Computed values

| formula | space group | system | functional | mean Mg 2p3/2 binding energy with a core hole [eV] | range of the Mg 2p3/2 binding energies over the sites [eV] |
|---|---|---|---|---|---|
| MgCdTeSe | R3m | element: Mg | r²SCAN, with a core hole | 50.59 | 0.00 |